First-principles data

| compound | method | remark | reaction energy for separately adsorbed reactants and products [eV] |
|---|---|---|---|
| BHF* → BF* + H* on Ir(111) | RPBE//rev-vdW-DF2 | not checked against measurements | -1.35 |